Computed values

compound & case & method & remark & result \\
\hline
amorphous multicomponent oxide with In, Ga and Zn cations in a mole ratio of 4:1:1 & In atom (neighbours O at 2.11, 2.11, 2.20, 2.21, 2.27 and 2.38 Å; nearest metal In at 3.30 Å; 2.59 Å from the defect) at interstitial H (charge +1; as a hydroxyl; nearest metals In at 2.3 Å, In at 2.6 Å, Zn at 2.6 Å, In at 2.6 Å and In at 2.8 Å) & HSE06 on r2SCAN geometries & such values missed their lab check, which had only other elements; a learned potential made the glass & indium-115 quadrupolar coupling C_Q 118 MHz; quadrupolar asymmetry parameter η$_Q$ 0.53 \\
amorphous multicomponent oxide with In, Ga and Zn cations in a mole ratio of 2:1:1 & In atom (bonded to 5 O; 2.65 Å from the defect) at interstitial H (charge +1; as a hydroxyl; nearest metals In at 2.6 Å, In at 2.7 Å, In at 2.7 Å, Zn at 2.8 Å and Ga at 3.2 Å) & HSE06 on r2SCAN geometries & such values missed their lab check, which had only other elements; a learned potential made the glass & indium-115 quadrupolar coupling C_Q -109 MHz \\
amorphous In-Ga oxide (In:Ga = 3:1) & In atom (bonded to 6 O; to 5 O without the defect; 3.42 Å from the defect) at an O vacancy (charge 0; the missing O was bonded to 3 In and 1 Ga; nearest metals Ga at 1.5 Å, In at 1.8 Å, In at 2.4 Å, In at 3.3 Å and Ga at 3.3 Å) & HSE06 on r2SCAN geometries & such values missed their lab check, which had only other elements; a learned potential made the glass; the sign means little, as η is near 1 & indium-115 quadrupolar coupling C_Q 207 MHz \\
amorphous In-Zn oxide (In:Zn = 1:1) & In atom (bonded to 5 O; to 6 O without the defect; 2.38 Å from the defect) at an O vacancy holding one H (charge +1; as H on metal; the missing O was bonded to 4 In; nearest metals In at 2.1 Å, In at 2.1 Å, In at 2.4 Å, In at 2.5 Å and In at 3.6 Å) & LAK on r2SCAN geometries & such values missed their lab check, which had only other elements; a learned potential made the glass & indium-115 quadrupolar coupling C_Q 250 MHz \\
amorphous multicomponent oxide with In, Ga and Zn cations in a mole ratio of 3:2:1 & In atom (bonded to 5 O at 2.00 to 2.20 Å), defect-free quenched configuration #1 & r2SCAN & such values missed their lab check, which had only other elements; a learned potential made the glass & indium-115 quadrupolar coupling C_Q -150 MHz; quadrupolar asymmetry parameter η$_Q$ 0.36 \\
low-density amorphous InGaZnO$_4$ (4.75 g/cm³) & In atom (bonded to 5 O; 3.15 Å from the defect) at an O vacancy holding two H (charge 0; as two H on metals; the missing O was bonded to 2 In, 1 Ga and 1 Zn; nearest metals Zn at 2.0 Å, Ga at 2.4 Å, In at 2.5 Å, In at 2.5 Å and Ga at 3.3 Å) & HSE06 on r2SCAN geometries & such values missed their lab check, which had only other elements; a learned potential made the glass; the sign means little, as η is near 1 & indium-115 quadrupolar coupling C_Q -79 MHz \\
amorphous multicomponent oxide with In, Ga and Zn cations in a mole ratio of 1:1:4 & In atom (bonded to 5 O; 2.74 Å from the defect) at interstitial H (charge -1; as a hydroxyl; nearest metals Zn at 2.4 Å, Zn at 2.6 Å, Zn at 2.6 Å, Ga at 2.7 Å and In at 2.7 Å) & LAK on r2SCAN geometries & such values missed their lab check, which had only other elements; a learned potential made the glass; the structure isn't a minimum in HSE06; it may ionize in a larger cell; metals trap two of the electrons, and in HSE06 such forms are almost never as stable as charge +1 & indium-115 quadrupolar coupling C_Q -142 MHz \\
amorphous In-Ga-Zn oxide (In:Ga:Zn = 3:1:2) & In atom (with a share of the trapped electrons; neighbours O at 2.16, 2.17 and 2.18 Å; nearest metal Zn at 3.11 Å; 2.23 Å from the defect) at an O vacancy holding one H (charge -1; as H on metal; the missing O was bonded to 2 In and 1 Ga; nearest metals Ga at 1.8 Å, In at 2.2 Å, In at 2.4 Å, Ga at 3.4 Å and Zn at 3.5 Å) & r2SCAN & such values missed their lab check, which had only other elements; a learned potential made the glass; it may ionize in a larger cell; metals trap two of the electrons, and in HSE06 such forms are almost never as stable as charge +1 & indium-115 quadrupolar coupling C_Q -197 MHz; quadrupolar asymmetry parameter η$_Q$ 0.51 \\
amorphous multicomponent oxide with In, Ga and Zn cations in a mole ratio of 5:1:6 & In atom (bonded to 6 O at 2.09 to 2.44 Å), defect-free quenched configuration #3 & HSE06 on r2SCAN geometries & such values missed their lab check, which had only other elements; a learned potential made the glass; the sign means little, as η is near 1 & indium-115 quadrupolar coupling C_Q 283 MHz \\
amorphous In-Ga oxide (In:Ga = 2:1) & In atom (bonded to 4 O; 3.22 Å from the defect) at an O vacancy holding one H (charge +1; as H on metal; the missing O was bonded to 3 In and 1 Ga; nearest metals In at 2.1 Å, Ga at 2.1 Å, In at 2.4 Å, In at 2.6 Å and In at 3.3 Å) & r2SCAN & such values missed their lab check, which had only other elements; a learned potential made the glass & indium-115 quadrupolar coupling C_Q 111 MHz; quadrupolar asymmetry parameter η$_Q$ 0.52 \\
amorphous multicomponent oxide with In, Ga and Zn cations in a mole ratio of 4:2:3 & In atom (bonded to 4 O at 2.04 to 2.12 Å), defect-free quenched configuration #2 & LAK on r2SCAN geometries & such values missed their lab check, which had only other elements; a learned potential made the glass & indium-115 quadrupolar coupling C_Q -258 MHz \\
amorphous oxide of In and Zn in the atomic ratio 2:1 & In atom (bonded to 5 O and 1 H; to 6 O without the defect; 2.00 Å from the defect) at an O vacancy holding one H (charge +1; as H on metal; the missing O was bonded to 3 In; nearest metals In at 2.0 Å, In at 2.1 Å, In at 2.8 Å, In at 3.3 Å and In at 3.7 Å) & LAK on r2SCAN geometries & such values missed their lab check, which had only other elements; a learned potential made the glass; the sign means little, as η is near 1 & indium-115 quadrupolar coupling C_Q 108 MHz \\
amorphous multicomponent oxide with In, Ga and Zn cations in a mole ratio of 1:1:2 & In atom (bonded to 5 O; 2.78 Å from the defect) at interstitial H (charge -1; as a hydroxyl; nearest metals Zn at 2.5 Å, Zn at 2.5 Å, Zn at 2.6 Å, Ga at 2.7 Å and In at 2.8 Å) & r2SCAN & such values missed their lab check, which had only other elements; a learned potential made the glass; metals trap two of the electrons, and in HSE06 such forms are almost never as stable as charge +1; includes a lasting rearrangement of the glass & indium-115 quadrupolar coupling C_Q 249 MHz; quadrupolar asymmetry parameter η$_Q$ 0.89 \\
In$_2$O$_3$ in the amorphous phase & In atom (bonded to 4 O; to 5 O without the defect; 2.39 Å from the defect) at an O vacancy holding one H (charge +1; as H on metal; the missing O was bonded to 3 In; nearest metals In at 1.9 Å, In at 2.3 Å, In at 2.4 Å, In at 3.4 Å and In at 4.0 Å) & HSE06 on r2SCAN geometries & such values missed their lab check, which had only other elements; a learned potential made the glass & indium-115 quadrupolar coupling C_Q 260 MHz \\
amorphous multicomponent oxide with In, Ga and Zn cations in a mole ratio of 2:2:1 & In atom (bonded to 6 O; to 5 O without the defect; 2.66 Å from the defect) at interstitial H (charge -1; as a hydroxyl; nearest metals Zn at 2.6 Å, In at 2.7 Å, In at 2.8 Å, In at 3.0 Å and Ga at 3.2 Å) & r2SCAN & such values missed their lab check, which had only other elements; a learned potential made the glass; metals trap two of the electrons, and in HSE06 such forms are almost never as stable as charge +1; includes a lasting rearrangement of the glass & indium-115 quadrupolar coupling C_Q -160 MHz; quadrupolar asymmetry parameter η$_Q$ 0.82 \\
amorphous multicomponent oxide with In, Ga and Zn cations in a mole ratio of 2:1:2 & In atom (bonded to 5 O; 2.93 Å from the defect) at an O vacancy (charge 0; the missing O was bonded to 2 In and 2 Zn; nearest metals Zn at 1.8 Å, In at 1.9 Å, Zn at 2.2 Å, In at 2.5 Å and In at 2.9 Å) & r2SCAN & such values missed their lab check, which had only other elements; a learned potential made the glass; it may ionize in a larger cell & indium-115 quadrupolar coupling C_Q 93 MHz; quadrupolar asymmetry parameter η$_Q$ 0.76 \\